Computed values

We ran LAK on r2SCAN geometries on a metal with a share of the trapped electrons at an O vacancy holding one H (charge -1; with two electrons trapped on metals) in a-InGaZnO4 (cooling rate 270 K/ps) (remark: such values missed their lab check, which had only other elements; a learned potential made the glass; most sites may ionize in a larger cell; some sites aren't minima in HSE06; most sites include a lasting rearrangement of the glass; most sites are probably less stable than at charge +1) and found that its unsigned ¹¹⁵In QCC (C_Q), avg. of 25 In sites is 320 MHz, its min abs(C_Q) for ¹¹⁵In over 25 sites where that atom is In is 97 MHz, its max abs(C_Q) for ¹¹⁵In over 25 sites where that atom is In is 573 MHz, its 1σ scatter of absolute ¹¹⁵In C_Q values over 25 sites occupied by In is 115 MHz, its 9-site mean of the magnitude of C_Q = eQV_zz/h for In-115 bound to 3 O is 350 MHz and its 8-site mean of the magnitude of C_Q = eQV_zz/h for In-115 bound to 4 O is 276 MHz. We ran HSE06 on r2SCAN geometries on a metal with a share of the trapped electrons at an O vacancy (charge 0) in non-crystalline In-Zn oxide of metal composition In:Zn = 2:1 (remark: such values missed their lab check, which had only other elements; a learned potential made the glass; some sites may ionize in a larger cell) and found that its unsigned ¹¹⁵In QCC (C_Q), avg. of 7 In sites is 207 MHz, its min abs(C_Q) for ¹¹⁵In over 7 sites where that atom is In is 143 MHz, its max abs(C_Q) for ¹¹⁵In over 7 sites where that atom is In is 258 MHz and its 1σ scatter of absolute ¹¹⁵In C_Q values over 7 sites occupied by In is 45 MHz. When the nearest metal to an H on metal at interstitial H (charge -1) in non-crystalline In-Ga oxide of metal composition In:Ga = 1:1 is calculated with LAK on r2SCAN geometries (remark: such values missed their lab check, which had only other elements; a learned potential made the glass; some sites include a lasting rearrangement of the glass; most sites probably have a lower form), the unsigned ¹¹⁵In QCC (C_Q), avg. of 6 In sites is 262 MHz, the min abs(C_Q) for ¹¹⁵In over 6 sites where that atom is In is 175 MHz, the max abs(C_Q) for ¹¹⁵In over 6 sites where that atom is In is 399 MHz and the 1σ scatter of absolute ¹¹⁵In C_Q values over 6 sites occupied by In is 90 MHz. We ran LAK on r2SCAN geometries on the metal atom (of those within 4 Å) whose 1s level changes most at interstitial H (charge +1) in amorphous In-Ga-Zn oxide (In:Ga:Zn = 5:1:6) (remark: such values missed their lab check, which had only other elements; a learned potential made the glass; some sites include a lasting rearrangement of the glass) and found that its unsigned ¹¹⁵In QCC (C_Q), avg. of 8 In sites is 210 MHz, its min abs(C_Q) for ¹¹⁵In over 8 sites where that atom is In is 124 MHz, its max abs(C_Q) for ¹¹⁵In over 8 sites where that atom is In is 280 MHz and its 1σ scatter of absolute ¹¹⁵In C_Q values over 8 sites occupied by In is 63 MHz.